With r²SCAN-D4/SMD//B3LYP-D4, we obtain for F⁻-assisted H2O2 oxidation of the Si–H bond in Si(SiH3)2(OH)-H in water (Si cluster model) (microsolvated with 3 more H2O, 1 mol/L etchant, pre-formed etchant complex, alternative route, oxidation in several steps) (remark: this method missed its lab check) a Δ‡G at 25 °C (greatest increase from the reactants or any preceding local minimum) of 53.7 kJ mol⁻¹.
With GGA-PBEsol, we obtain for the band of the O-H stretch of OH bonded to Al and Si (mixed with the O-H stretch of weakly hydrogen-bonded OH bonded to Si; one mode per cell) at the reacting site after the step O-SiMe3* + Al2Me6 → O-Al2Me5* + SiMe4 (earlier: SiMe3(NMe2) binds at O-H and loses NMe2 as HNMe2) on α-cristobalite SiO2(101) with 4.9 single silanols per nm² (1.6 nm² cell) (remark: such values missed their lab check in r2SCAN+rVV10; the product may have lower forms) a harmonic wavenumber of 3630 cm⁻¹.
Calculations on SiMeCl3 adsorbed on bare monoclinic HfO2(-111) (coverage 0.76 per nm², reacted: split into SiCH3Cl2 (on Hf and O) and Cl (on Hf), 1 Si-Cl bond opened) with ωB97M-V//r²SCAN+rVV10 (remark: not checked against measurements; other products may be lower) yield a reactive adsorption energy from the gas (negative if exothermic) of -3.19 eV.
Calculations on vacancy-compensated Er-doped Pca2₁ Hf0.5Zr0.5O2, Er on 6.25% of cation sites and vacancies on 1.56% of O sites (coherent with the (001) plane of the polar phase at -2% biaxial strain, in its own most stable orientation, one SQS supercell (Hf15Zr15Er2O63)) with r²SCAN+rVV10 yield a mean Bader net atomic charge on erbium of 2.20 e, a mean Bader net atomic charge on hafnium of 2.73 e, a mean Bader net atomic charge on zirconium of 2.68 e and a mean Bader net atomic charge on oxygen of -1.36 e.